the reaction Ru(C2H5)(CO)* → Ru(C2H5)* + CO* on Ru(10-15) by optB88-vdW//rev-vdW-DF2 (remark: this method puts whole depositions too far uphill) → reaction energy (each species adsorbed separately) -0.17 eV